| Formula | Symmetry | System | Functional | Remark | Result | measured |
|---|---|---|---|---|---|---|
| cubic perovskite CaMoO$_{3}$ | - | - | PW91 | - | mean density of states in a window of roughly ±0.2 eV centred on E$_{F}$ 0.370 states/eV per atom | - |
| MoTi | R$\bar{3}$m, rhombohedral | - | PBE | - | V/N 16 Å3/atom | - |
| Na$_{3}$S$_{4}$Ta | I$\bar{4}$3m, cubic | - | PBE | - | V/N 23 Å3/atom | - |
| LaO$_{3}$V | Imma, orthorhombic | at the lattice parameters of YVO$_{3}$ | PBE | - | mean density of states in a window of roughly ±0.2 eV centred on E$_{F}$ 0.516 states/eV per atom; spin polarisation in the vicinity of the Fermi level 81.14 %; highest spin moment of any atom 1.659 μ_B | unstrained LaO3V (phase not stated): ordered moment 1.3 μB (for V, C-type antiferromagnetic phase, approximate) |
| CoGeNiSi | P4mm, tetragonal | at the lattice parameters of PtNiGeSi | rSCAN | doubtful | spin polarisation in the vicinity of the Fermi level -40.47 % | - |
| AlGa$_{2}$In$_{2}$N$_{5}$ | I$\bar{4}$m2, tetragonal | - | PET-OMAD-S (machine-learned potential) | - | lowest zone-centre optic mode frequency (negative when imaginary) 84.24 cm-1 | - |
| Ba$_{2}$F$_{12}$TaY | C222, orthorhombic | - | LDA | - | formation energy from the elements -4.1 eV per atom | - |
| B8 MgTe | - | - | PBE | - | polycrystalline shear modulus in the Voigt-Reuss-Hill approximation 20.82 GPa; Hill-averaged Young's modulus 54.35 GPa; ΔE relative to the WZ phase 46.12 meV/atom | - |